crystal & space group & case & theory & HSE06+TS exfoliation energy [meV/Å^2] \\
\hline
brucite-type MnO2H2 & - & scheme: MBD-FI, parts: layers & HSE06+TS (on r2SCAN+U+rVV10's structures) & 46.7 \\
Pb5Sn5Se9S & Cm & scheme: MBD-FI, parts: layers & HSE06+TS & 28.6 \\
CrBaP & P4/nmm & scheme: MBD-FI, parts: layers & HSE06+TS (on r2SCAN+rVV10's structures) & 84.2 \\
AlV2O6F·2H2O & C2/m & scheme: MBD-FI, parts: layers & HSE06+TS (on r2SCAN+rVV10's structures) & 60.7 \\